Calculated properties

Q: What does r2SCAN meta-GGA give for scheelite-type BaMoO4 (space group I41/a)?
A: The electronic permittivity by r2SCAN is 3.38.